Simulation summary

## the reaction Mo(CH2CHCH2)Cp(CO)* → MoCp(CO)* + CH2CHCH2* on Mo(110)
optB88-vdW//rev-vdW-DF2 results
remark: the same calculation in rev-vdW-DF2 missed its lab check
activation barrier from the adsorbed reactant: 0.27 eV

## initially unpassivated, dimerized germanium (100) in the buckled p(2×2) structure, after adsorbing 15.6 fluorine atoms per nm², reaction HF(g) → F(surface) + 1/2 H2(g), cell area 1.28 nm²
RPBE//r2SCAN+rVV10 results
remark: r2SCAN+rVV10 missed its lab check on metals; a rebuilt layer, which a real surface needn't reach
mean reaction energy (from zero up to this coverage): -0.33 eV

## ZnGaInO4 (P2/m), Li_Zn–N_O complex, Ga and Zn ordered in rows, charge -1, spin 1/2, on the O site with 2 Ga and 2 Zn at a mean 2.03 Å, about Cs symmetry, nucleus: Ga with 4 O at 1.88 to 2.09 Å and 1 N at 1.90 Å, 1.9 Å from the atom with the most spin, mean of 2 alike
HSE06 hybrid DFT results
quadrupole coupling eQVzz/h of ⁶⁹Ga: -22.0 MHz
field-gradient asymmetry η: 0.66
net spin on the atom (in its Voronoi cell): -0.007 electrons
net s spin on the atom (in its PAW sphere): -0.007 electrons
net p spin on the atom (in its PAW sphere): -0.010 electrons
net d spin on the atom (in its PAW sphere): 0.004 electrons

## gaseous trichloro(propyl)silane (Si(nPr)Cl3), C atom (bonded to 3 H and C), isolated-molecule calculation
r2SCAN ΔSCF on r2SCAN+rVV10 geometries results
core-level C 1s binding energy (from the vacuum level, calibrated to one measured line): 290.78 eV
core-level C 1s binding-energy shift (relative to C bonded to 4 H in gaseous CH4): -0.06 eV
initial-state part of the C 1s shift (relative to C bonded to 4 H in gaseous CH4): 0.57 eV
final-state (screening) part of the C 1s shift (relative to C bonded to 4 H in gaseous CH4): -0.63 eV

## dimer-reconstructed Si(100)-(2×1) surface with each dimer atom capped by one H, etch step Cl2(g) → Cl (on a further Si) + Cl (on the site's own Si and its neighbour Si), with the surface's Si-Si (the named bond) parted (the first reaction of Cl2 near the Si-Si dimer bond of (*Si)2(*SiH)SiCl), cell area 1.18 nm²
transition-state theory on r2SCAN+rVV10 results
remark: this method missed its lab check on barriers; another bond may react more easily
log10 of the rate of crossing the barrier in s⁻¹ (from the gas at 1 Torr, per free site, 25 °C): -0.1
log10 of the rate of crossing the barrier in s⁻¹ (from the gas at 1 Torr, per free site, 250 °C): 1.1
log10 of the rate of crossing the barrier in s⁻¹ (from the gas at 1 Torr, per free site, 600 °C): 1.9
log10 of the rate constant of crossing the barrier in s⁻¹ (from the adsorbed state, 25 °C): 5.7
log10 of the rate constant of crossing the barrier in s⁻¹ (from the adsorbed state, 250 °C): 8.5
log10 of the rate constant of crossing the barrier in s⁻¹ (from the adsorbed state, 600 °C): 10.0

## HfCl4 adsorbed on α-quartz SiO2(10-10) with 7.6 vicinal silanols per nm², coverage 0.76 per nm², intact
RPA@PBEsol//r2SCAN+rVV10 results
remark: not checked against measurements
adsorption energy (negative if bound): -0.81 eV

## vacancy-compensated Ba-doped Pca2₁ HfO2, Ba on 3.12% of cation sites and vacancies on 1.56% of O sites, film orientation (001), biaxial strain -3%, one Hf31BaO63 SQS, switching path: uniform, via tetragonal
DFT-LDA results
remark: not checked against measurements
switching barrier: 95.7 meV per formula unit
energy of the reversed state relative to the start, with the dopants left in place: 60.7 meV per formula unit
spontaneous polarization (half the charge switched along c): 58.3 μC/cm²

## Si0.5Ge0.5(100)-(2×1) surface, each dimer atom capped by one F, etch step (*Si)2(*SiF)GeF + F2(g) → (*Si)(*SiF)GeF2 + *SiF (F2 breaking the Ge-Si back bond), Ge site, starting bonds (Å): F 1.74, Si 2.40, Si 2.41, Si 2.46, cell 1.22 nm²
r2SCAN+rVV10 results
remark: one random arrangement of the alloy
zero-point correction to the reaction energy (from the separated reactants to the product): 0.06 eV